First-principles data

Compound  Symmetry  System  Method  V/N [Å3/atom]
Nb3MoAs6  Cm  under 12 GPa  PBEsol  16.6
In2Ga5As5Sb2  R3m  -  SevenNet-0 (machine-learned potential)  27.2
AgCd2InSe4  I-42m  -  PBEsol  27.8
LaAu3O4  Pm-3n  -  r2SCAN  14.7
LiSc2OsO6  P21/c  +1.5% (001) biaxial strain  r2SCAN  10.6
Zr2SSeTe2  Pmm2  -  PBEsol  28.1
TaMo2BC  Pmc21  -  PBEsol  11.4
PdO2F5  P1  -  r2SCAN+D3(BJ)  12.2
In4GaP4Bi  R3m  -2% biaxial strain in the (0001) plane  PET-MAD-S 1.6 (machine-learned potential)  26.0
Cu6MoO8  Pm-3  -  PBEsol  10.7
Lu3InN2  P63/mmc  -  r2SCAN  17.3
NaPdAu3C6N6  P312  under 12 GPa  MACE-MPA-0 (machine-learned potential)  13.3
RhAgNiAl5  P3m1  under 6 GPa  PET-OMat-S (machine-learned potential)  14.8
Hf2Ni2Au  P4/mbm  -2% (100) biaxial strain  PET-OMat-S (machine-learned potential)  15.8
CdHfSiO5  C2/c  -  r2SCAN  12.6
Sc2OsNi  P4/mmm  -  PET-OMat-S (machine-learned potential)  16.4